gaseous CaS⁻ (doublet, anion of: calcium monosulfide) was studied in ωB97X-D3(BJ), where its distance between Ca and S equals 2.382 angstrom.